| Crystal | System | Method | Remark | Result |
|---|---|---|---|---|
| a-InGaZnO4 at a low density of 5.24 g/cm³ | O atom (bonded to 2 In and 2 Zn; 3.20 Å from the defect) at an O vacancy (charge +2; the missing O was bonded to 2 In and 1 Zn; nearest metals In at 2.0 Å, In at 2.1 Å, Zn at 2.3 Å, Ga at 3.1 Å and Zn at 3.2 Å) | LAK on r2SCAN geometries | such values missed their lab check; a learned potential made the glass; includes a lasting rearrangement of the glass; the sign means little, as η is near 1 | quadrupole coupling C_Q of ¹⁷O -1.60 MHz |
| amorphous In-Ga-Zn-O (In:Ga:Zn = 2:1:2) | O atom (bonded to 1 In, 1 Ga and 2 Zn at 1.87 to 2.23 Å), undefected host, quenched structure no. 4 | DFT-r2SCAN | such values missed their lab check; a learned potential made the glass; the sign means little, as η is near 1 | quadrupole coupling C_Q of ¹⁷O -1.43 MHz; field-gradient asymmetry η 0.98 |
| amorphous In-Ga-Zn-O (In:Ga:Zn = 2:1:1) | O atom (bonded to 3 In at 2.07 to 2.12 Å), undefected host, quenched structure no. 4 | r2SCAN with semicore states | such values missed their lab check; a learned potential made the glass | quadrupole coupling C_Q of ¹⁷O -3.69 MHz |
| amorphous In-Ga-Zn oxide (In:Ga:Zn = 3:2:1) | O atom (bonded to 2 In and 1 Ga; 2.09 Å from the defect) at an O vacancy holding one H (charge -1; as H on metal; the missing O was bonded to 3 In and 1 Ga; nearest metals Ga at 1.6 Å, In at 1.7 Å, In at 2.3 Å, In at 2.5 Å and Ga at 3.7 Å) | DFT-r2SCAN | such values missed their lab check; a learned potential made the glass; it may ionize in a larger cell; metals trap two of the electrons, and in HSE06 such forms are almost never as stable as charge +1 | quadrupole coupling C_Q of ¹⁷O 5.41 MHz; field-gradient asymmetry η 0.09 |
| amorphous indium-gallium oxide (1:2 In:Ga) | O atom (of a hydroxyl; neighbours Ga at 2.08 Å (which has 6 O), Ga at 2.09 Å (6 O), In at 2.26 Å (4 O); H at 0.969 Å; 0.97 Å from the defect) at interstitial H (charge -1; as a hydroxyl; nearest metals Ga at 2.3 Å, Ga at 2.5 Å, In at 2.7 Å, Ga at 2.9 Å and In at 3.1 Å) | LAK on r2SCAN geometries | such values missed their lab check; a learned potential made the glass; metals trap two of the electrons, and in HSE06 such forms are almost never as stable as charge +1 | quadrupole coupling C_Q of ¹⁷O -6.70 MHz; field-gradient asymmetry η 0.20 |
| amorphous indium-zinc oxide (2:1 In:Zn) | O atom (bonded to 3 In and 1 Zn; 3.01 Å from the defect) at interstitial H (charge -1; as H on metal; nearest metals In at 1.8 Å, In at 2.1 Å, In at 2.7 Å, Zn at 3.1 Å and Zn at 3.4 Å) | HSE06 on r2SCAN geometries | such values missed their lab check; a learned potential made the glass; usually not the lowest form at this charge | quadrupole coupling C_Q of ¹⁷O -2.62 MHz |
| amorphous In-Ga-Zn-O (In:Ga:Zn = 3:1:1) | O atom (bonded to 3 In; 2.66 Å from the defect) at an O vacancy (charge 0; the missing O was bonded to 4 In; nearest metals In at 1.9 Å, In at 2.0 Å, In at 2.6 Å, In at 2.6 Å and In at 3.6 Å) | DFT-r2SCAN | such values missed their lab check; a learned potential made the glass | quadrupole coupling C_Q of ¹⁷O 5.54 MHz; field-gradient asymmetry η 0.44 |
| amorphous In-Ga-Zn-O (In:Ga:Zn = 2:2:1) | O atom (bonded to 2 In, 1 Ga and 1 Zn; 3.28 Å from the defect) at interstitial H (charge -1; as a hydroxyl; nearest metals Ga at 2.3 Å, In at 2.5 Å, In at 2.7 Å, In at 2.9 Å and Zn at 3.2 Å) | HSE06 on r2SCAN geometries | such values missed their lab check; a learned potential made the glass; metals trap two of the electrons, and in HSE06 such forms are almost never as stable as charge +1 | quadrupole coupling C_Q of ¹⁷O 3.71 MHz |
| amorphous In-Ga-Zn-O (In:Ga:Zn = 3:1:2) | O atom (bonded to 2 Ga and 1 Zn; 3.14 Å from the defect) at an O vacancy holding one H (charge -1; as H on metal; the missing O was bonded to 2 In and 1 Ga; nearest metals In at 2.0 Å, In at 2.3 Å, Ga at 2.4 Å, Ga at 3.0 Å and Zn at 3.5 Å) | LAK on r2SCAN geometries | such values missed their lab check; a learned potential made the glass; metals trap two of the electrons, and in HSE06 such forms are almost never as stable as charge +1 | quadrupole coupling C_Q of ¹⁷O 5.20 MHz |
| amorphous In-Ga-Zn-O (In:Ga:Zn = 2:3:1) | O atom (bonded to 3 Ga; 2.87 Å from the defect) at an O vacancy (charge +2; the missing O was bonded to 1 In, 2 Ga and 1 Zn; nearest metals Ga at 1.9 Å, Ga at 2.2 Å, Zn at 2.3 Å, In at 2.7 Å and Ga at 3.0 Å) | DFT-r2SCAN | such values missed their lab check; a learned potential made the glass | quadrupole coupling C_Q of ¹⁷O 5.63 MHz; field-gradient asymmetry η 0.28 |
| amorphous indium-zinc oxide (1:1 In:Zn) | O atom (bonded to 4 In at 2.16 to 2.48 Å), undefected host, quenched structure no. 2 | LAK on r2SCAN geometries | such values missed their lab check; a learned potential made the glass | quadrupole coupling C_Q of ¹⁷O 2.54 MHz |
| amorphous In-Ga-Zn-O (In:Ga:Zn = 1:3:6) | O atom (bonded to 1 Ga and 2 Zn; to 1 Ga and 3 Zn without the defect; 2.85 Å from the defect) at interstitial H (charge +1; as a hydroxyl; nearest metals Ga at 2.4 Å, Zn at 2.6 Å, Zn at 2.7 Å, Zn at 2.8 Å and Ga at 3.2 Å) | DFT-r2SCAN | such values missed their lab check; a learned potential made the glass | quadrupole coupling C_Q of ¹⁷O 4.78 MHz; field-gradient asymmetry η 0.57 |
| Ga2O3 in the amorphous phase | O atom (bonded to 3 Ga at 1.87 to 1.92 Å), undefected host, quenched structure no. 3 | LAK on r2SCAN geometries | such values missed their lab check; a learned potential made the glass | quadrupole coupling C_Q of ¹⁷O 3.96 MHz |
| amorphous indium-zinc oxide (1:5 In:Zn) | O atom (bonded to 1 In and 3 Zn; 3.32 Å from the defect) at an O vacancy (charge 0; the missing O was bonded to 3 In and 2 Zn; nearest metals In at 1.5 Å, Zn at 2.2 Å, Zn at 2.3 Å, In at 2.6 Å and In at 2.6 Å) | DFT-r2SCAN | such values missed their lab check; a learned potential made the glass; the sign means little, as η is near 1 | quadrupole coupling C_Q of ¹⁷O 1.29 MHz; field-gradient asymmetry η 0.96 |
| amorphous Ga-Zn oxide (Ga:Zn = 5:1) | O atom (of a hydroxyl; neighbours Ga at 1.84 Å (which has 4 O), Ga at 1.89 Å (5 O); H at 1.044 Å; 1.04 Å from the defect) at interstitial H (charge +1; as a hydroxyl; nearest metals Ga at 2.3 Å, Ga at 2.4 Å, Zn at 2.4 Å, Ga at 2.7 Å and Ga at 2.8 Å) | HSE06 on r2SCAN geometries | such values missed their lab check; a learned potential made the glass | quadrupole coupling C_Q of ¹⁷O 4.39 MHz; field-gradient asymmetry η 0.31 |
| amorphous In-Ga oxide (In:Ga = 1:5) | O atom (bonded to 3 Ga; 3.83 Å from the defect) at interstitial H (charge -1; as a hydroxyl; nearest metals Ga at 2.4 Å, Ga at 2.7 Å, In at 2.7 Å, Ga at 2.9 Å and Ga at 3.6 Å) | LAK on r2SCAN geometries | such values missed their lab check; a learned potential made the glass; metals trap two of the electrons, and in HSE06 such forms are almost never as stable as charge +1; includes a lasting rearrangement of the glass | quadrupole coupling C_Q of ¹⁷O 5.22 MHz |
| amorphous In-Ga-Zn-O (In:Ga:Zn = 1:1:2) | O atom (bonded to 4 In at 2.15 to 2.41 Å), undefected host, quenched structure no. 3 | r2SCAN with semicore states | such values missed their lab check; a learned potential made the glass | quadrupole coupling C_Q of ¹⁷O -1.89 MHz |
| amorphous In-Ga-Zn-O (In:Ga:Zn = 1:4:1) | O atom (bonded to 1 In and 2 Ga; 3.12 Å from the defect) at an O vacancy holding one H (charge +1; as H on metal; the missing O was bonded to 3 Ga; nearest metals Ga at 1.8 Å, Ga at 2.3 Å, Ga at 2.8 Å, Ga at 3.0 Å and Ga at 3.1 Å) | DFT-r2SCAN | such values missed their lab check; a learned potential made the glass | quadrupole coupling C_Q of ¹⁷O 5.33 MHz; field-gradient asymmetry η 0.81 |
| amorphous In-Ga-Zn-O (In:Ga:Zn = 1:3:2) | O atom (bonded to 2 Ga and 1 Zn; 2.72 Å from the defect) at an O vacancy (charge 0; the missing O was bonded to 2 In, 1 Ga and 1 Zn; nearest metals In at 1.8 Å, In at 1.9 Å, Ga at 2.2 Å, Zn at 2.5 Å and Ga at 3.6 Å) | LAK on r2SCAN geometries | such values missed their lab check; a learned potential made the glass | quadrupole coupling C_Q of ¹⁷O -3.20 MHz |
| amorphous indium-gallium oxide (2:1 In:Ga) | O atom (bonded to 3 In and 1 Ga; 3.01 Å from the defect) at an O vacancy holding one H (charge +1; as H on metal; the missing O was bonded to 2 In and 1 Ga; nearest metals In at 2.0 Å, In at 2.1 Å, Ga at 2.8 Å, In at 3.1 Å and Ga at 3.2 Å) | DFT-r2SCAN | such values missed their lab check; a learned potential made the glass; includes a lasting rearrangement of the glass; the sign means little, as η is near 1 | quadrupole coupling C_Q of ¹⁷O 1.76 MHz; field-gradient asymmetry η 0.98 |
| amorphous In-Ga oxide (In:Ga = 3:1) | O atom (bonded to 2 In and 1 Ga; 3.54 Å from the defect) at an O vacancy (charge +2; the missing O was bonded to 3 In; nearest metals In at 2.3 Å, In at 2.5 Å, In at 2.6 Å, In at 2.6 Å and Ga at 3.5 Å) | LAK on r2SCAN geometries | such values missed their lab check; a learned potential made the glass | quadrupole coupling C_Q of ¹⁷O -2.48 MHz |
| amorphous indium-zinc oxide (1:3 In:Zn) | O atom (of a hydroxyl; neighbours Zn at 2.07 Å (which has 4 O), Zn at 2.13 Å (4 O), Zn at 2.24 Å (4 O); H at 0.988 Å; 0.99 Å from the defect) at interstitial H (charge -1; as a hydroxyl; nearest metals Zn at 2.2 Å, Zn at 2.4 Å, Zn at 2.4 Å, Zn at 2.4 Å and Zn at 2.4 Å) | LAK on r2SCAN geometries | such values missed their lab check; a learned potential made the glass; it may ionize in a larger cell; metals trap two of the electrons, and in HSE06 such forms are almost never as stable as charge +1 | quadrupole coupling C_Q of ¹⁷O -5.42 MHz; field-gradient asymmetry η 0.42 |
| amorphous indium-zinc oxide (5:1 In:Zn) | O atom (bonded to 3 In and 1 Zn; 3.58 Å from the defect) at interstitial H (charge -1; as a hydroxyl; nearest metals Zn at 2.5 Å, In at 2.6 Å, In at 2.8 Å, In at 2.9 Å and In at 2.9 Å) | HSE06 on r2SCAN geometries | such values missed their lab check; a learned potential made the glass; it may ionize in a larger cell; metals trap two of the electrons, and in HSE06 such forms are almost never as stable as charge +1; includes a lasting rearrangement of the glass | quadrupole coupling C_Q of ¹⁷O -2.17 MHz |
| amorphous indium-gallium oxide (1:1 In:Ga) | O atom (bonded to 2 In and 2 Ga; 3.37 Å from the defect) at an O vacancy (charge 0; the missing O was bonded to 1 In and 2 Ga; nearest metals Ga at 1.6 Å, In at 1.6 Å, Ga at 2.7 Å, Ga at 3.0 Å and In at 3.2 Å) | DFT-r2SCAN | such values missed their lab check; a learned potential made the glass | quadrupole coupling C_Q of ¹⁷O 2.47 MHz; field-gradient asymmetry η 0.81 |
| amorphous In-Ga-Zn-O (In:Ga:Zn = 4:2:3) | O atom (of a hydroxyl; neighbours Zn at 1.93 Å (which has 4 O), Zn at 2.02 Å (5 O), Zn at 2.38 Å (5 O); H at 0.971 Å; 0.97 Å from the defect) at interstitial H (charge -1; as a hydroxyl; nearest metals Zn at 2.4 Å, Zn at 2.4 Å, Ga at 2.5 Å, Zn at 2.6 Å and Ga at 2.8 Å) | DFT-r2SCAN | such values missed their lab check; a learned potential made the glass; it may ionize in a larger cell; metals trap two of the electrons, and in HSE06 such forms are almost never as stable as charge +1 | quadrupole coupling C_Q of ¹⁷O -5.70 MHz; field-gradient asymmetry η 0.45 |
| amorphous In2O3 | O atom (bonded to 4 In; 3.57 Å from the defect) at an O vacancy (charge +2; the missing O was bonded to 3 In; nearest metals In at 2.1 Å, In at 2.5 Å, In at 3.3 Å, In at 3.4 Å and In at 3.5 Å) | LAK on r2SCAN geometries | such values missed their lab check; a learned potential made the glass; includes a lasting rearrangement of the glass | quadrupole coupling C_Q of ¹⁷O 1.45 MHz |
| amorphous In-Ga-Zn-O (In:Ga:Zn = 5:1:3) | O atom (bonded to 3 In and 1 Zn at 1.95 to 2.24 Å), undefected host, quenched structure no. 3 | HSE06 on r2SCAN geometries | such values missed their lab check; a learned potential made the glass | quadrupole coupling C_Q of ¹⁷O 3.88 MHz |
| amorphous In-Ga-Zn-O (In:Ga:Zn = 5:1:6) | O atom (bonded to 3 In and 1 Ga at 1.82 to 2.52 Å), undefected host, quenched structure no. 1 | DFT-r2SCAN | such values missed their lab check; a learned potential made the glass | quadrupole coupling C_Q of ¹⁷O -4.08 MHz; field-gradient asymmetry η 0.30 |
| amorphous In-Ga-Zn oxide (In:Ga:Zn = 10:1:1) | O atom (bonded to 4 In; 3.75 Å from the defect) at interstitial H (charge -1; as a hydroxyl; nearest metals In at 2.6 Å, In at 2.7 Å, In at 2.7 Å, In at 2.8 Å and In at 2.9 Å) | LAK on r2SCAN geometries | such values missed their lab check; a learned potential made the glass; it may ionize in a larger cell; metals trap two of the electrons, and in HSE06 such forms are almost never as stable as charge +1; the sign means little, as η is near 1 | quadrupole coupling C_Q of ¹⁷O 1.75 MHz |